Computed values

amorphous InGaZnO4, O atom (bonded to 1 In and 3 Zn; to 1 In and 2 Zn without the defect; 3.10 Å from the defect) at an O vacancy (charge +2; the missing O was bonded to 1 In and 2 Ga; nearest metals In at 2.1 Å, Ga at 2.6 Å, Ga at 2.7 Å, Ga at 2.8 Å and Zn at 3.0 Å) by HSE06 on r2SCAN geometries (remark: such values missed their lab check; a learned potential made the glass; includes a lasting rearrangement of the glass) => quadrupole coupling C_Q of ¹⁷O -4.06 MHz